DFT results

| Formula | Space group | Method | Largest atomic moment [μB] | Magnetisation [T] | Lead of parallel spins over the best other order [meV per magnetic atom] |
|---|---|---|---|---|---|
| rubidium nickel oxide Rb3NiO2 | P4_2/mnm, No. 136 | DFT (r2SCAN) | 0.82 | 0.08 | 0.0 |